Calculated properties

We ran RPBE on the Σ51 (551)[1-10] symmetric tilt grain boundary in fcc Cu (pulled along its normal at 0 K with the lateral lattice held, 48-site bicrystal 2.5 Å across at its narrowest with boundaries 12 Å apart) (remark: not checked against measurements; the boundary rearranged before its highest stress) and found that its ITS change from bulk (same loading direction, primitive cell) is -12.5 %.

When β-Ga2O3 (C2/m) with V on 8.33% of the Ga sites (3.2×10²¹ cm⁻³) (periodic array of neutral dopants, site beside 6 O, at the undoped r2SCAN lattice, no spin-orbit coupling) is calculated with TASK on r2SCAN geometries (remark: not checked against measurements; one dopant per cell can't show mixed charge states), the number of free carriers per dopant atom in the host bands is 0.00.

When a slab model of the orthorhombic Pbcn Hf0.5Zr0.5O2 (100) surface (free-standing, 6 cation layers) (indexing basis (a, b, c) = (4.9, 5.7, 5.2) Å, interleaved Hf and Zr planes, ε∥ = -3% (biaxial), both faces bare) is calculated with one-shot HSE06 on r2SCAN+rVV10 orbitals and geometries (remark: not checked against measurements; it may have no barrier to the lower form; only metastable; the k-mesh can miss a band edge), the electron affinity (EA) from the bulk conduction band minimum, higher-vacuum-level face is 2.31 eV and the E_vac − E_CBM(bulk) at the face with the lower vacuum level is 2.05 eV.

We ran DFT-HSE06 on the point defect Rh_i in sapphire (aluminum(III) oxide) (charge 0, spin 1/2, about C1 symmetry, nucleus: Rh with 5 O at 2.03 to 2.41 Å and 1 Al at 2.16 Å, part of the defect and with the most spin) (remark: transition-metal guests' couplings missed their lab check; the orbital term is left out, and may be large) and found that its principal component of the ¹⁰³Rh A tensor smallest in absolute value is 70.3 MHz, its principal component of the ¹⁰³Rh A tensor intermediate in absolute value is 84.0 MHz, its principal component of the ¹⁰³Rh A tensor largest in absolute value is 153 MHz and its core-polarization part of the isotropic ¹⁰³Rh hyperfine coupling is 16.1 MHz.